First-principles data

[DFT-r2SCAN] rhombohedral iron diboride [R-3m]: energy of formation = -0.10 eV/atom
[DFT-r2SCAN] MgTaN2 [P63/mmc]: energy of formation = -1.30 eV/atom
[r²SCAN+rVV10] trigonal Bi4SnCr2 [P-3m1]: energy of formation = 0.07 eV/atom
[DFT-r2SCAN] NaCaFe2Te4 [P2/m]: energy of formation = -0.60 eV/atom
[r²SCAN-L] Ti3VN4 [Pm-3m]: energy of formation = -1.70 eV/atom
[DFT-r2SCAN] hexagonal Ti2CS [P6_3/mmc]: energy of formation = -1.43 eV/atom
[DFT-r2SCAN] BaSr5O6 [C2/m]: energy of formation = -2.92 eV/atom
[DFT-r2SCAN] trigonal thorium(IV) carbide [P-3m1]: energy of formation = -0.38 eV/atom; vs experimental value: ThC (Fm-3m): formation enthalpy -29.6 kcal/mol, or -0.642 eV/atom (298.15 K, combustion calorimetry)
[DFT-r2SCAN] tetragonal rhenium dinitride [P4/mbm]: energy of formation = 0.57 eV/atom
[r²SCAN+rVV10] orthorhombic Mo2ZrO7 [Pnna]: energy of formation = -2.56 eV/atom
[DFT-r2SCAN] orthorhombic Bi3Al2K3 [Cmcm], no spin: energy of formation = -0.36 eV/atom
[DFT-r2SCAN] cubic TcMo3Ba4O12 [Im-3m]: energy of formation = -2.58 eV/atom